Calculated properties

| Compound | System | Functional | Minimum P-Ru distance [angstrom] | q_Bader(P solute) [e] | Solute-induced expansion normal to the boundary (relative to the clean boundary) [angstrom] |
|---|---|---|---|---|---|
| hcp Ru (11-21)[1-100] symmetrical tilt grain boundary containing P | solute in place of Ru, solute density per area 1.19 nm⁻² | r2SCAN | 2.42 | -0.27 | -0.02 |